Simulation summary

- Sn₂GeZnO₄, 2D sheet: MACE-MPA-0 (machine-learned potential) wavenumber of the lowest-lying optical phonon at the Brillouin zone centre (negative if imaginary) -122.3 cm⁻¹